First-principles data

formula	case	method	remark	reverse barrier [eV]
rebonded SB steps on clean Si(001)-(2×1)	reaction PH3(g) → PH2* + H* (dissociative adsorption) at two neighbouring rebonded atoms at a step's foot (bare Si and bare Si), 4.73 nm² cell	rev-vdW-DF2//r2SCAN+rVV10	r2SCAN+rVV10 missed its lab check on barriers; a structure isn't fully relaxed; its electronic state is in doubt; other bonds change too; the steps were kept buckled, though a level form with spins is lower in some methods	1.33
α-cristobalite SiO$_{2}$(101) with a single-silanol density of 4.9 × 10^14 cm⁻²	etch step (*CH2)(*O)2SiF + CH3F(g) → (*O)2SiF2 + *CH2(CH3) (CH3F breaking the Si-C back bond; CH2 in place of one of the site's O neighbours), 1.63 nm² cell	ωB97M-V//r2SCAN+rVV10	r2SCAN+rVV10 missed its lab check on barriers; the product probably lies well above its usual form	4.15